Calculated properties

With harmonic transition-state theory on r2SCAN+rVV10//rev-vdW-DF2, we obtain for the reaction CHCHCHCHCHCHO* + O* → CHCHCCHCHCHO* + OH* on Rh(100) (remark: the same calculation in rev-vdW-DF2 missed its lab check on barriers) a log10 of the forward rate constant in s⁻¹ (200 °C, per site at unit coverages) of -3.0, a log10 of the forward rate constant in s⁻¹ (300 °C, per site at unit coverages) of -0.2, a log10 of the forward rate constant in s⁻¹ (400 °C, per site at unit coverages) of 1.8 and a log10 of the backward rate constant in s⁻¹ (300 °C, per site at unit coverages) of -3.1.
With harmonic transition-state theory on RPBE//rev-vdW-DF2, we obtain for the reaction CH3CH(CH3)OH* → CH3CH(CH2)OH* + H* on Ru(0001) precovered with 3.1 Me-amd per nm² (1.59 nm² cell, Me-amd: N,N'-dimethylacetamidinate) (remark: the barrier may be too high, as the path starts above the reactants' lowest state; may be too fast, as any rise to the separated fragments isn't counted; the reactant is unbound in this method, so this means little) a log10 of the forward rate constant in s⁻¹ (200 °C) of -15.5, a log10 of the forward rate constant in s⁻¹ (300 °C) of -11.0 and a log10 of the forward rate constant in s⁻¹ (400 °C) of -7.8.
Calculations on the surface reaction Ir(CH<sub>2</sub>CHCH<sub>2</sub>)<sub>3</sub>_ads → Ir(CH<sub>2</sub>CHCH<sub>2</sub>)<sub>2</sub>(CH<sub>2</sub>CHCH)_ads + H_ads on Ir(111) with 7.4 × 10¹⁴ cm⁻² of preadsorbed O (slab cell with a surface area of 1.61 nm²) with harmonic transition-state theory on RPBE//rev-vdW-DF2 (remark: the barrier may be too low, as DFT didn't follow the whole path; may be too fast, as any rise to the separated fragments isn't counted; the reactant is unbound in this method, so this means little) yield a log10 of the forward rate constant in s⁻¹ (200 °C) of 3.5, a log10 of the forward rate constant in s⁻¹ (300 °C) of 5.2 and a log10 of the forward rate constant in s⁻¹ (400 °C) of 6.4.
With harmonic transition-state theory on optB88-vdW//rev-vdW-DF2, we obtain for decomposition of adsorbed (CH3)2NNH2 to adsorbed N(CH3)2 and adsorbed NH2 on Mo(110) with 10.7 preadsorbed F atoms per nm² (lateral cell area: 1.12 nm²) (remark: the same calculation in rev-vdW-DF2 missed its lab check on clean surfaces' barriers; the layer rearranges into a higher form than its reference, and a lower one may exist; the layer has a lower arrangement that the search missed; may be too fast, as any rise to the separated fragments isn't counted) a log10 of the forward rate constant in s⁻¹ (200 °C) of 8.7, a log10 of the forward rate constant in s⁻¹ (300 °C) of 9.6 and a log10 of the forward rate constant in s⁻¹ (400 °C) of 10.2.
With harmonic transition-state theory on r2SCAN+rVV10//rev-vdW-DF2, we obtain for the reaction Ni(CH3NC(CH3)NCH2)(Me-amd)* → Ni(Me-amd)* + CH3NC(CH3)NCH2* on Ni/Si-terminated NiSi(010) (axes b < a < c) (Me-amd: N,N'-dimethylacetamidinate) (remark: the same calculation in rev-vdW-DF2 missed its lab check on barriers; the surface itself rearranges; the path may rise further; only an estimate, as no saddle converged) a log10 of the forward rate constant in s⁻¹ (200 °C) of 12.1, a log10 of the forward rate constant in s⁻¹ (300 °C) of 12.1, a log10 of the forward rate constant in s⁻¹ (400 °C) of 12.0 and a log10 of the backward rate constant in s⁻¹ (300 °C, per site at unit coverages) of -0.3.
With harmonic transition-state theory on optB88-vdW//rev-vdW-DF2, we obtain for the elementary step CCHCHCHCHCC* → CHCHCHC* + CHCC* over Al/Cu-terminated CuAl<sub>2</sub>(101) (θ phase) (remark: the same calculation in rev-vdW-DF2 missed its lab check on barriers; the surface itself rearranges; the barrier may be far too high, as the path may not begin at the reactant's lowest pose) a log10 of the forward rate constant in s⁻¹ (200 °C) of -0.3, a log10 of the forward rate constant in s⁻¹ (300 °C) of 2.0, a log10 of the forward rate constant in s⁻¹ (400 °C) of 3.5 and a log10 of the backward rate constant in s⁻¹ (300 °C, per site at unit coverages) of 3.7.
With harmonic transition-state theory on RPBE//rev-vdW-DF2, we obtain for the dissociation of MoOCl<sub>4</sub>* into MoOCl<sub>3</sub>* and Cl* on the Si-terminated (112) surface of tetragonal MoSi<sub>2</sub> precovered with 6.5 Cl atoms/nm² (slab cell with a surface area of 1.24 nm²) (remark: the surface itself rearranges; the layer rearranges into a higher form than its reference, and a lower one may exist; an adsorbed state may be short-lived; the saddle has no imaginary mode on a rigid slab; may include a further rebuilding of the surface; may be too fast, as any rise to the separated fragments isn't counted; the reactant is unbound in this method, so this means little) a log10 of the forward rate constant in s⁻¹ (200 °C) of -14.2, a log10 of the forward rate constant in s⁻¹ (300 °C) of -9.9 and a log10 of the forward rate constant in s⁻¹ (400 °C) of -7.0.